Computed values

DFT-PBEsol run on Ge4 Ta3 Ti3 (space group C2), neutral Ge antisite on the Ta site (6-fold site), 30-atom simulation cell, with respect to the elemental phases finished: formation energy = 2.9 eV
DFT-PBEsol run on Mo3 Se4 Ta1 Te4 (space group Cm), neutral O in an interstitial position, 24-atom simulation cell, with respect to the elemental phases (remark: doubtful: it includes the strain energy of another functional's geometry) finished: formation energy = -1.5 eV
WC run on Cu1 Mg1 Pt2 Ti2 Zn2 (space group P-4m2), neutral Pt-site vacancy (8-fold site), 32-atom simulation cell, with respect to the elemental phases (remark: doubtful: it includes the strain energy of another functional's geometry) finished: formation energy = 3.8 eV
DFT (LDA) run on VB3 (space group C2/m), neutral V vacancy, 24-atom cell, V-rich (remark: doubtful: it includes the strain energy of another functional's geometry) finished: formation energy = 5.3 eV
DFT (r2SCAN) run on Al3 Co1 Rh2 (space group P4/mmm), neutral Co-site vacancy, 24-atom simulation cell, with respect to the elemental phases finished: formation energy = 1.3 eV
DFT-PBEsol run on ordered In0.75Ga0.25As0.625Sb0.375 (space group Cm), neutral Sb-site vacancy (site 1 of 3), 32-atom simulation cell, with respect to the elemental phases finished: formation energy = 1.9 eV
optB88-vdW run on P1 Rh1 Ti1 (space group P31m), neutral Ti antisite on the Rh site, 27-atom simulation cell, with respect to the elemental phases (remark: doubtful: it includes the strain energy of another functional's geometry) finished: formation energy = -0.1 eV
DFT (r2SCAN) run on Cu4 La1 Pt1 (space group F-43m), neutral Pt-site vacancy, 24-atom simulation cell, with respect to the elemental phases finished: formation energy = 2.0 eV
DFT (r2SCAN) run on Hf2TaAu (space group P4/mmm), neutral Ta vacancy, 32-atom cell, from the pure elements finished: formation energy = 2.1 eV
DFT (r2SCAN) run on C4 Mo3 Nb1 Ti4 (space group R3m), neutral Ti antisite on the Mo site, 24-atom simulation cell, with respect to the elemental phases finished: formation energy = -1.1 eV
DFT (r2SCAN) run on alpha-niobium(IV) oxide (space group I4_1/a), neutral Nb-site vacancy (site 2 of 2), 48-atom supercell, Nb-rich conditions finished: formation energy = 3.2 eV
MACE-MPA-0 (machine-learned potential) run on La5AgTe8 (space group I-4), neutral Te vacancy (site 1 of 2), 28-atom cell, from the pure elements finished: formation energy = 1.8 eV
PET-OMat-S (machine-learned potential) run on Cu4 Ge1 P3 Sr2 (space group P-4m2), neutral Cu-site vacancy (site 2 of 3), 40-atom simulation cell, with respect to the elemental phases finished: formation energy = 0.9 eV
rVV10 run on I6 Nb1 V1 (space group P-31m), neutral Ar in an interstitial position, 24-atom simulation cell, with respect to the elemental phases (remark: doubtful) finished: formation energy = 1.7 eV
hybrid DFT (HSE06) run on Al3 Ge1 Pt4 Y2 (space group P-4m2), neutral Al-site vacancy (4-fold site), 30-atom simulation cell, with respect to the elemental phases (remark: doubtful: it includes the strain energy of another functional's geometry) finished: formation energy = 2.1 eV
hybrid DFT (HSE06) run on Ni4CuIn (space group F-43m), neutral O interstitial, 24-atom cell, from the pure elements (remark: not the ground state; doubtful: it includes the strain energy of another functional's geometry) finished: formation energy = -0.2 eV
DFT (r2SCAN) run on Ag2 Ca4 Sr1 (space group P2_1/m), neutral Ag-site vacancy (next to 6 Ca and 3 Sr), 28-atom simulation cell, with respect to the elemental phases finished: formation energy = 1.0 eV
SG4 run on Ca2Pd4Ga3Sb (space group P-4m2), neutral Ca-on-Pd antisite (site 1 of 3), 30-atom cell, from the pure elements (remark: doubtful: it includes the strain energy of another functional's geometry) finished: formation energy = 1.7 eV
SCAN+rVV10 run on Au3 In3 Sr1 (space group Pmmn), neutral Au-site vacancy (7-fold site), 28-atom simulation cell, with respect to the elemental phases (remark: doubtful: it includes the strain energy of another functional's geometry) finished: formation energy = 1.7 eV
PET-OMAD-S (machine-learned potential) run on W2RuCuAl4 (space group Pmm2), neutral Cu-on-Al antisite (next to 8 Al and 4 W), 32-atom cell, from the pure elements finished: formation energy = 0.8 eV
PET-MAD-S 1.6 (machine-learned potential) run on ordered Hf0.4Zr0.4Ti0.2N (space group I4mm), neutral Zr antisite on the Hf site (site 1 of 2), 50-atom simulation cell, with respect to the elemental phases finished: formation energy = -0.2 eV
DFT-PBEsol run on Ga2B3N5 (space group Cm), neutral Ga vacancy (site 2 of 2), 30-atom cell, from the pure elements (remark: doubtful) finished: formation energy = 4.9 eV
MACE-MPA-0 (machine-learned potential) run on Pd12InSb3 (space group P4/mmm), neutral Pd-on-Sb antisite (site 2 of 2), 32-atom cell, from the pure elements finished: formation energy = 0.9 eV
LAK run on Mg1 Pb1 S1 Se1 (space group P2/m), neutral Pb antisite on the S site, 32-atom simulation cell, with respect to the elemental phases (remark: doubtful: it includes the strain energy of another functional's geometry) finished: formation energy = 4.1 eV
optB88-vdW run on Zr3Nb2Ge3 (space group P63/mcm), neutral Nb vacancy, 32-atom cell, from the pure elements (remark: doubtful: it includes the strain energy of another functional's geometry) finished: formation energy = 1.7 eV
DFT (r2SCAN) run on Pd3 Se2 Tl2 (space group R-3m), neutral Tl-site vacancy (8-fold site), 28-atom simulation cell, with respect to the elemental phases finished: formation energy = 1.5 eV
r²SCAN+SOC run on Ca2ScPd3As4 (space group P-4m2), neutral As vacancy (site 2 of 3), 40-atom cell, from the pure elements (remark: doubtful: it includes the strain energy of another functional's geometry) finished: formation energy = 0.4 eV
MACE-MPA-0 (machine-learned potential) run on TaNb3V2C3 (space group P3m1), neutral C vacancy (next to 3 Ta and 3 V), 36-atom cell, from the pure elements finished: formation energy = 2.6 eV
DFT-PBEsol run on MoPtNi2 (space group Pnma), neutral Mo-on-Ni antisite (site 2 of 2), 32-atom cell, from the pure elements finished: formation energy = 0.6 eV
MACE-MPA-0 (machine-learned potential) run on Al1 S3 Y4 (space group Cmmm), neutral Al-site vacancy, 32-atom simulation cell, with respect to the elemental phases finished: formation energy = 0.6 eV
DFT-PBEsol run on Au2 Rh1 Y1 (space group P4/mmm), neutral B in an interstitial position, 32-atom simulation cell, with respect to the elemental phases finished: formation energy = 1.1 eV
rev-vdW-DF2 run on W2B3 (space group Imm2), neutral W vacancy (10-fold site), 25-atom cell, B-rich (remark: doubtful: it includes the strain energy of another functional's geometry) finished: formation energy = 1.4 eV